Computed values

## zirconium niobium tantalum nitride Zr2NbTaN4 (Pmm2)
LDA results
remark: doubtful: it includes the strain energy of another functional's geometry
E_form: -2.0 eV per atom